First-principles data

Compound	Symmetry	Case	Method	DOS near EF (about ±0.4 eV) [states/eV per atom]
monoclinic Al5Mg7Sr	No. 8	neutral Mg vacancy (next to 5 Al, 8 Mg and 1 Sr), 26-atom supercell	r²SCAN	0.387
LaCu4In	Cmmm	-	PBEsol	0.543
tetragonal AlNb2Ta	No. 123	substitutional Mo impurity at the Ta site, substitution level 1/8	PBEsol	0.700
Y4SeS3	Cmmm	-	PBEsol	0.422